Computed values

Q: What does GGA-PBEsol give for the Ge(Al) defect (next to 6 Ag and 4 Al) in YAg7Al5 (No. 5) (1 out of 10)?
A: The substitution energy is 0.47 eV.

Task: estimate the HSE result for the Au(Ni) defect in Mg2Sc3Ni3 (No. 193) (1 out of 12).
Answer: substitution energy -0.80 eV